Simulation summary

crystal	functional	valence offset (film less substrate) [eV]	conduction offset (film less substrate) [eV]
film of CaFe2O4-type strontium yttrium oxide (001) on cubic thallium bromide (110)	r2SCAN+rVV10 with HSE06 band edges	-1.32	2.13